LuInAl2O6 [R3]
functional: r2SCAN
remark: doubtful: it includes the strain energy of another functional's geometry
InAlO3–LuAlO3 mixing energy (R3c endmembers as reference): 12.15 meV atom⁻¹